DFT results

Task: estimate the PBEsol result for cubic VRuAgZn (F-43m, no. 216).
Answer: formation energy 0.14 eV/atom

Q: What does SCAN give for Pt5InP (P4/mmm)?
A: The formation energy is -0.52 eV/atom.

Q: What does HSE06 give for Y2B (R-3m)?
A: The formation energy is -0.02 eV/atom.

Q: What does revTPSS give for cubic Ca₂AlTaO₆ (Fm-3m, no. 225)?
A: The formation energy is -3.07 eV/atom.

Task: estimate the PBEsol result for In3GaAl2P6 (P3m1).
Answer: formation energy -0.33 eV/atom

Task: estimate the r²SCAN result for trigonal Sc₂S (P-3m1, no. 164).
Answer: formation energy -1.42 eV/atom

Task: estimate the rVV10 result for triclinic W₂O₂I₇Br (P1, no. 1).
Answer: formation energy -1.01 eV/atom

Q: What does r²SCAN+D4 give for tetragonal Ga₂Te₅ (digallium pentatelluride) (I4/m, no. 87)?
A: The formation energy is -0.29 eV/atom.

Task: estimate the LDA result for rhombohedral In₂LuAlS₆ (R3, no. 146).
Answer: formation energy -1.14 eV/atom

Task: estimate the PBEsol result for K2TeBr4 (I4/mmm).
Answer: formation energy -1.24 eV/atom

Q: What does PBEsol+D3(BJ) give for rhombohedral Na₈SF₆ (R-3, no. 148) (remark: doubtful: it includes the strain energy of another functional's geometry)?
A: The formation energy is -2.33 eV/atom.

Task: estimate the WC result for Cd3ZnTe4 (Pmm2) (remark: doubtful: it includes the strain energy of another functional's geometry).
Answer: formation energy -0.37 eV/atom